Crystal	Space group	Case	Functional	Remark	ω<sub>max</sub>(Γ) [cm^-1]
Ga3PAs2	Imm2	-2.25% uniaxial strain along [001]	GGA-PBE	without LO-TO splitting	344